Calculated properties

h-MgO(11-20) surface (P63/mmc, no. 194), slab thickness = 3.5 Å by HSE06@PBE => IP 6.81 eV; vs experiment: MgO (Fm-3m): ionisation energy 9.1 eV (UPS)
hexagonal Na3Sb(0001) surface (P63/mmc, no. 194), slab thickness = 14.2 Å by revTPSS => IP 2.77 eV; vs experiment: Na3Sb (P63/mmc): ionisation energy 3.1 eV (film, effective photoemission threshold of photocathode)
diamond (C), (110)-oriented surface, 3.8 Å slab, dangling bonds saturated with H by r2SCAN+rVV10 => electron affinity χ 0.79 eV
RuWO4(100) surface (Cmmm, no. 65), slab thickness = 6.8 Å by DFT-PBEsol => surface formation energy 1.30 J/m²
Hf2SnZrSi4O16 (Immm, no. 71), neutral Hf-on-Si antisite defect (Hf_Si) (site 2 of 2), 24-atom supercell, referenced to the pure elements by r2SCAN+rVV10 => E_f -2.48 eV
Zn2SnGeO6 (R3), neutral Sn-on-Zn antisite (site 2 of 2), 40-atom cell, from the pure elements by SevenNet-l3i5 (machine-learned potential) => E_f 1.76 eV
MoWSe3Te (C2/m, no. 12), two-dimensional crystal, 2 layers thick by DFT-PBE => calculated minimum direct energy gap 1.198 eV
GaBN2 (P3m1), (11-20) surface, 5.7 Å film by vdW-DF-cx => electron affinity χ 3.22 eV
delta-TiN(001) surface, slab thickness = 8.4 Å by DFT-PBEsol => calculated bandgap energy 0.00 eV; vs experiment: bulk TiN (rock-salt (B1), Fm-3m): band gap 0 eV (a metal, no gap)
CsCNO(100) surface (Pnma, no. 62), slab thickness = 11.7 Å by DFT-PBEsol => calculated bandgap energy 4.39 eV
3R-TaS2 (R3m), sheet, 2 layers by PBE+D3(BJ) => mean density of states in a window of roughly ±0.2 eV centred on EF 0.739 states/eV per atom
PtCu3(111) surface (Pm-3m, no. 221), slab thickness = 8.5 Å by DFT-PBEsol => mean NN distance 2.560 Å, film thickness t from the outermost nuclear positions 6.331 Å, separation of the closest pair of atoms 2.543 Å